Calculated properties

Formula, Symmetry, System, Method, Computed minimum direct band gap [eV], measured
BaSrTiSnO₆, "F4̄3m, no. 216", "(001) biaxial strain, ε = -3%", HSE06+D3(BJ)-ATM, 5.122, -
beta-InGaO₃, -, "(010) plane strained biaxially by +4.5%, remaining dimensions unchanged", HSE06@PBE, 2.867, "unstrained InGaO3 (β-Ga2O3 type, C2/m): band gap 3.3 eV (approximate)"